Task: estimate the M06-HF result for Sr3SSe2 (P-3m1).
Answer: calculated minimum direct band gap 8.183 eV

Q: What does r2SCAN give for rhombohedral Al₂Ga₂In₃P₇ (R3m)?
A: The calculated minimum direct band gap is 1.343 eV.